{"compound": "gas-phase reaction AlH2(acac) → AlH2 + acac", "system": "acac: acetylacetonate", "method": "ωB97M-V//PBE0-D3(BJ)", "remark": "not checked against measurements", "reaction enthalpy at 298 K [kJ/mol]": 578.6}
{"compound": "missing O atom near the interface of a GeO2 film on Ge(001)", "system": "distance to interface 2 = 3.5 Å, in a-GeO2, Ge coordination number 2", "method": "HSE06", "remark": "one site in one model", "net spin moment (charge state 0) [μB]": 0.00, "shortest distance across the vacancy, Ge-Ge (charge state 0) [Å]": 2.77}
{"compound": "substitutional Nb on the Ti site in amorphous TiN", "system": "avg. over sites", "method": "r2SCAN", "remark": "not checked against measurements; a learned potential made the glass; sites were chosen for an easy hop of the host's atom", "barrier to hop into a neighbouring Ti vacancy [eV]": 2.16}
{"compound": "gas-phase ion-pair formation e⁻ + Ru(MeCp)(NH2) → Ru(MeCp)⁺ + NH2⁻ + e⁻", "method": "PBE0-D3(BJ)//ωB97X-D3(BJ)", "remark": "not checked against measurements", "thermochemical threshold energy at 0 K [eV]": 8.92}
{"compound": "LuOs2", "space_group": "P6_3/mmc", "method": "r2SCAN + Boltzmann transport", "remark": "this method missed its lab check; the mean free path is too short for Boltzmann transport to be reliable", "phonon-limited resistivity at 373 K (along a) [μΩ cm]": 144, "phonon-limited resistivity at 373 K (along c) [μΩ cm]": 60.8, "phonon-limited resistivity at 373 K (averaged over directions) [μΩ cm]": 99.0}
{"compound": "C solute at the fcc Rh Σ5 (001) twist boundary", "system": "interstitial segregant, 1.38 atoms/nm² of boundary", "method": "PBEsol + Landauer transport", "remark": "the same calculation in r2SCAN missed its lab check on pure metals' clean boundaries; may not be converged", "specific resistance added to the clean boundary's [fΩ m²]": 0.024, "specific resistance [fΩ m²]": 0.445, "mean electron reflection probability [%]": 51.3, "Landauer conductance per area [×10¹⁵ S/m²]": 1.153}
{"compound": "unmodified platinum (111)", "system": "ordered monolayer of the thiol C4H10S (R-SH → RS* + ½ H2, R = butyl), 5 × 10¹⁴ molecules/cm², 1 per cell", "method": "optB88-vdW on rev-vdW-DF2 geometries", "remark": "not checked against measurements", "reaction energy per molecule (from the uncoated surface and the gas, negative if favourable) [eV]": -1.78}
{"compound": "the reaction Mo(CO)* → Mo* + CO* on Mo(110)", "method": "harmonic transition-state theory on optB88-vdW//rev-vdW-DF2", "remark": "the same calculation in rev-vdW-DF2 missed its lab check on barriers", "log10 of the forward rate constant in s⁻¹ (200 °C)": 11.9, "log10 of the forward rate constant in s⁻¹ (300 °C)": 12.1, "log10 of the forward rate constant in s⁻¹ (400 °C)": 12.3, "log10 of the backward rate constant in s⁻¹ (300 °C, per site at unit coverages)": 12.7}
{"compound": "the reaction Rh(CH3CH(CH2)CH3)F* → RhF* + CH3CH(CH2)CH3* on Al/Rh-terminated RhAl(110)", "method": "optB88-vdW//rev-vdW-DF2", "remark": "this method puts whole depositions too far uphill", "reaction energy (each species adsorbed separately) [eV]": 0.69}
{"compound": "(OH + H)/Si(100)-(2×1) (one pair per dimer, all OH on one side of the row)", "system": "S atom (in F4S, which has no bond to the surface; bonded to 4 F) of reacted SF6 (split into F4S (with no bond to the surface) and 2 × F (on Si)), θ = 0.85 nm⁻²", "method": "r2SCAN on r2SCAN+rVV10 geometries", "remark": "other products may be lower", "Bader charge of S (ground state) [e]": 2.61}
{"compound": "In-doped wurtzite GaN with In on 16.7% of cation sites", "system": "(0001)-oriented film at 0% biaxial strain, single Ga40In8N48 special quasirandom structure", "method": "PBEsol", "remark": "not checked against measurements", "longitudinal sound speed along c at open circuit [km/s]": 7.45}
{"compound": "zinc-blende GaAs", "space_group": "F-43m", "system": "Cl on As's site, neutral, Cl relaxed off the site", "method": "HSE06", "remark": "rough, as an atom is too loosely held to be harmonic", "on-site force constant of Cl (softest direction) [eV/Å²]": 0.9, "on-site force constant of Cl (intermediate direction) [eV/Å²]": 4.0, "on-site force constant of Cl (stiffest direction) [eV/Å²]": 5.9}
{"compound": "MoN", "space_group": "Pnma", "system": "neutral N vacancy, removed N referred to the pure element", "method": "r2SCAN", "remark": "not checked against measurements; the defect's cell may have distorted, which slightly raises its energy", "defect formation energy [eV]": 2.1}
{"compound": "Ir", "space_group": "Fm-3m", "system": "[111] tensile test at a constant confining pressure of 4 GPa, other stresses relaxed, stress and strain measured from the hydrostatically compressed state", "method": "r2SCAN", "strain enthalpy (at 1% tensile strain) [meV/atom]": 3.0, "strain enthalpy (at 2.5% tensile strain) [meV/atom]": 17.9, "strain enthalpy (at 5% tensile strain) [meV/atom]": 66.9, "strain enthalpy (at 7.5% tensile strain) [meV/atom]": 140.5}
{"compound": "InF3(01-12)", "system": "reaction In* + 3 F* + H2(g) → In vacancy + InHF2(g) + HF(g) at a top In atom (originally bonded to 6 F), 1.17 nm² cell", "method": "RPBE//r2SCAN+rVV10", "remark": "r2SCAN+rVV10 missed its lab check on which materials etch", "overall reaction energy per atom removed [eV]": 3.37}
{"compound": "oxidation of the Ge–H bond in the SiGe cluster model Ge(SiH3)F2–H by HO2⁻ in water", "system": "3 addl. explicit H2O, 1 M etchant, alt. path (not lowest found), stepwise oxidation", "method": "ωB97M-V/SMD//B3LYP-D4", "remark": "this method missed its lab check; probably too high, as this functional overestimates saddles with a long O-O bond; ωB97M-V's barriers for Ge and SiGe are far above those from measured etch rates", "Gibbs energy barrier at 25 °C (largest rise from the reactants or any minimum reached first) [kJ/mol]": 144.5}